compound; method; remark; thermochemical threshold energy at 0 K [eV]
the gas-phase dissociative ionization e⁻ + GaMe(OSiMe3) → Ga(OSiMe3) + CH3⁺ + 2 e⁻; ωB97M-V//ωB97X-D3(BJ); not checked against measurements; 10.48